When CaTiSiO₅(100) [P2₁/c] with a PdAs₂(111) [Pa3̄] overlayer is calculated with r²SCAN+rVV10 (remark: this method failed a lab check: work of separation), the work of separation is 0.71 J/m2. When the CeO₂(111) (fluorite structure)/Re(0001) interface is calculated with r²SCAN+rVV10 (remark: this method failed a lab check: a work of adhesion's change between two substrates), the work of separation is 2.03 J/m2, the adhesion energy Wad (capped at twice the metal's surface energy) is 2.03 J/m2 and the wetting angle is 111 °. We ran r²SCAN+rVV10 on TaC(100) [Fm3̄m] with a ZrO₂(100) [Pca2₁] overlayer (remark: this method missed its lab check) and found that its film ε∞,zz (z along the surface normal) is 4.91. When Cu(111) on CaCO3(10−14) (calcite structure) is calculated with r²SCAN+rVV10, the interface spacing is 2.19 Å.